{"formula": "surface decomposition of Al(C2H5)I2* to Al(C2H5)I* + I* on the Al termination of Al3Ta(110)", "xc": "RPBE//rev-vdW-DF2", "remark": "this method puts whole depositions too far uphill", "energy of reaction with all species adsorbed separately [eV]": 0.11}
{"formula": "dissociation of adsorbed OCHC(O)O into adsorbed OC(O)CO and H on Cu(111)", "xc": "optB88-vdW//rev-vdW-DF2", "remark": "not checked against measurements", "energy of reaction with all species adsorbed separately [eV]": 0.73}